Simulation summary

Calculations on the barium-carbon pair (Ba_Hf–C_O) in monoclinic HfO2 (space group P21/c) (charge +1, spin 1/2, on the O site with 3 Hf at a mean 2.08 Å, about C1 symmetry, nucleus: O with 1 C at 1.42 Å and 3 Hf at 2.21 to 2.35 Å, 1.42 Å from the atom with the most spin) with HSE06 (remark: this charge is never the stable one) yield a p-projected spin magnetization within the atom's PAW sphere of 0.052 electrons. Calculations on the yttrium-zinc pair (Y_Al–Zn_Al) in alpha-Al2O3 (space group R-3c) (charge 0, spin 1/2, about C1 symmetry, nucleus: O with 3 Al at 1.87 to 1.98 Å, with the most spin) with HSE06 yield a p-projected spin magnetization within the atom's PAW sphere of 0.569 electrons. With HSE06, we obtain for zirconium at the aluminum position in AlN (charge 0, spin 1/2, about Cs symmetry, nucleus: N with 3 Al at 1.87 Å and 1 Zr at 2.22 Å, 2.22 Å from the atom with the most spin) a p-projected spin magnetization within the atom's PAW sphere of 0.005 electrons. With HSE06, we obtain for the germanium-hafnium pair (Ge_Zr–Hf_Zr) in monoclinic ZrO2 (space group P21/c) (charge -1, spin 1/2, about C1 symmetry, nucleus: O with 1 Ge at 1.84 Å, 1 Zr at 2.07 Å and 1 Hf at 2.15 Å, 1.84 Å from the atom with the most spin) (remark: this charge is never the stable one) a p-projected spin magnetization within the atom's PAW sphere of 0.064 electrons.